SnGe (P63mc), neutral Sn-on-Ge antisite, 36-atom cell, Ge-rich | MACE-MPA-0 (machine-learned potential) | energy of formation 0.13 eV
AgInPt3O8 (R3m), neutral O vacancy (site 4 of 4), 26-atom cell, from the pure elements | SevenNet-0 (machine-learned potential) | energy of formation 1.93 eV
Cd2SbPS6, neutral vacant sulfur site (Va_{S}) (3-fold site) in a sheet, relative to the pure elements, supercell of 30 atoms | PBE (remark: doubtful: it includes the strain energy of another functional's geometry) | energy of formation -0.36 eV
LiPdGa2 (Fm-3m), neutral Li vacancy, 32-atom cell, from the pure elements | r2SCAN | energy of formation 0.59 eV
ScTaInC (#186), neutral scandium on the tantalum site (Sc_{Ta}), 32-atom supercell at +0.8% equibiaxial strain parallel to (0001), pure elements as reservoirs | PBEsol | energy of formation -0.11 eV
LaAuAl3 (#107), neutral vacant gold site (Va_{Au}), relative to the pure elements, supercell of 25 atoms | PBE+D3 (remark: doubtful: it includes the strain energy of another functional's geometry) | energy of formation 2.63 eV
Ti3HfCN3 (#123), neutral vacant hafnium site (Va_{Hf}), relative to the pure elements, supercell of 32 atoms | PBE | energy of formation 4.98 eV
ScNbSi4 (I4/mmm), neutral C interstitial, 24-atom cell, from the pure elements | PBEsol | energy of formation 1.19 eV
silicon(IV) oxide (#20), neutral vacant oxygen site (Va_{O}) (site 3 of 3), Si-rich case, periodic cell with 36 atoms | LDA | energy of formation 0.82 eV
GeSi2 (P3m1), neutral Si vacancy (site 6 of 8), 36-atom cell, Si-rich | PET-OMAD-S (machine-learned potential) | energy of formation 2.99 eV
HfSSe, neutral vacant selenium site (Va_{Se}) in a sheet, relative to the pure elements, supercell of 36 atoms | WC (remark: doubtful: it includes the strain energy of another functional's geometry) | energy of formation 3.05 eV
In3GaAl2P6 (#156), neutral vacant indium site (Va_{In}) (site 1 of 3), relative to the pure elements, supercell of 36 atoms | r2SCAN (remark: doubtful: it includes the strain energy of another functional's geometry) | energy of formation 4.38 eV
ScNbC2 (R-3m), neutral C vacancy, under -0.5% of biaxial strain in the (0001) plane ({111} on the underlying cubic axes), 28-atom cell, from the pure elements | PET-MAD-S 1.6 (machine-learned potential) | energy of formation 0.10 eV
TaWMo2Se8 (#25), neutral vacant molybdenum site (Va_{Mo}) (site 1 of 2), relative to the pure elements, supercell of 24 atoms | optB88-vdW (remark: doubtful: it includes the strain energy of another functional's geometry) | energy of formation 3.35 eV
LaMn2Si2 (#139), neutral vacant silicon site (Va_{Si}), relative to the pure elements, supercell of 25 atoms | PET-OMat-S (machine-learned potential) | energy of formation 3.23 eV
TaSbO5 (#38), neutral vacant oxygen site (Va_{O}) (next to 2 Sb), relative to the pure elements, supercell of 28 atoms | PBEsol (remark: doubtful) | energy of formation 2.38 eV
tausonite (strontium titanium oxide), neutral vacant strontium site (Va_{Sr}), relative to the pure elements, supercell of 35 atoms | PBEsol | energy of formation 8.75 eV
Ti2TaVSi4 (Pmm2), neutral Ta vacancy, 32-atom cell, from the pure elements | PET-OMat-S (machine-learned potential) | energy of formation 1.55 eV
WSSe, neutral sulfur on the selenium site (S_{Se}) in a sheet, relative to the pure elements, supercell of 36 atoms | r2SCAN | energy of formation -0.55 eV
SnPtS2Se2 (P3m1), neutral Sn-on-Pt antisite, 24-atom cell, from the pure elements | LAK (remark: doubtful: it includes the strain energy of another functional's geometry) | energy of formation 0.24 eV
CuPt-type InGaAs2, neutral arsenic on the indium site (As_{In}), relative to the pure elements, supercell of 28 atoms | r2SCAN (remark: doubtful: it includes the strain energy of another functional's geometry) | energy of formation 1.95 eV
GeSb2SeTe3 (#160), neutral vacant antimony site (Va_{Sb}) (site 1 of 2), relative to the pure elements, supercell of 28 atoms | PET-OMat-S (machine-learned potential) (remark: doubtful: it includes the strain energy of another functional's geometry) | energy of formation 0.94 eV
Nb2Si3C5 (#8), neutral vacant silicon site (Va_{Si}) (site 2 of 2), relative to the pure elements, supercell of 30 atoms | PBEsol | energy of formation 2.21 eV
Hf2SnS6, neutral S vacancy (next to 3 Hf) in a sheet, 27-atom cell, from the pure elements | PET-OMAD-S (machine-learned potential) | energy of formation 2.67 eV
elemental barium (#229), neutral monovacancy (Va_{Ba}), relative to the pure elements, supercell of 32 atoms | PET-OMAD-S (machine-learned potential) | energy of formation 0.72 eV
rhombohedral germanium(II) selenide (#160), neutral germanium on the selenium site (Ge_{Se}), Ge-rich case, periodic cell with 32 atoms | PET-OMat-S (machine-learned potential) (remark: doubtful: it includes the strain energy of another functional's geometry) | energy of formation 1.10 eV
MgCu2-type cerium dialuminide, neutral aluminum on the cerium site (Al_{Ce}), Al-rich case, periodic cell with 24 atoms | PBEsol | energy of formation 0.04 eV
LuTiSi (#129), neutral silicon on the titanium site (Si_{Ti}), relative to the pure elements, supercell of 24 atoms | PBE | energy of formation 0.09 eV
HfAl (P4/mmm), neutral Al vacancy, 32-atom cell, Al-rich | PBE | energy of formation 2.49 eV
ZrGeO4 (I41/a), neutral O vacancy, 24-atom cell, from the pure elements | TPSS (remark: doubtful: it includes the strain energy of another functional's geometry) | energy of formation 3.91 eV
β-trigermanium tetranitride, neutral native nitrogen interstitial (N_{i}), N-rich case, periodic cell with 42 atoms | PBEsol | energy of formation 4.45 eV
manganous oxide (#166), neutral lithium interstitial (Li_{i}), O-rich case, periodic cell with 28 atoms | PBEsol | energy of formation 1.56 eV